Simulation summary

1. F-terminated amorphous HfO$_{2}$ (6.7 F nm⁻²), HfCl4 adsorbed on a full inhibitor layer of aniline (bound by aniline → aniline*; 3.3 per nm²), 1.19 nm² periodic slab model: transition-state theory on HSE06-D3(BJ)//r2SCAN+rVV10 (remark: not checked against measurements; one patch of a glass that a learned potential made; the slab has a lower form; with estimated vibrations) Arrhenius activation energy of molecular desorption (250 °C) 0.57 eV, log10 of the rate constant of molecular desorption in s⁻¹ (150 °C) 9.7, log10 of the rate constant of molecular desorption in s⁻¹ (250 °C) 11.0, log10 of the rate constant of molecular desorption in s⁻¹ (350 °C) 11.9
2. TiN (100), bare, reaction Ru(EtCp)(NC4H4) → Ru(EtCp)* + NC4H4* (Ru(EtCp)(NC4H4) = (ethylcyclopentadienyl)(pyrrolyl)ruthenium) at a full inhibitor layer of butanethiol (bound by BuSH → C4H9S* + ½ H2; 5.6 per nm²), less one molecule per cell,, 1.78 nm² slab cell, gas phase at 10 Pa: transition-state theory on r2SCAN+rVV10 (remark: not checked against measurements; from a constrained structure, not a true saddle; the final products' energy is unknown; the reference layer relaxed to a lower form; with estimated vibrations) log10 of the net rate per site in s⁻¹, ignoring competing reactions (150 °C) -49.7, log10 of the net rate per site in s⁻¹, ignoring competing reactions (250 °C) -40.5, log10 of the net rate per site in s⁻¹, ignoring competing reactions (350 °C) -34.2
3. amorphous SiO2 with 4.1 OH per nm², reaction O-H* + MoCl5 → O-MoCl4* + HCl at a full inhibitor layer of benzoic acid (bound by PhCOOH + OH* → C7H5O2* + H2O; 3.4 per nm²), 1.45 nm² cell: r2SCAN+rVV10 (remark: one patch of a glass that a learned potential made; the slab has a lower form) reacting H-Cl distance at the transition state 1.63 Å, reacting Mo-O distance at the transition state 2.22 Å, reacting O-H distance at the transition state 1.11 Å, reacting Mo-Cl distance at the transition state 3.26 Å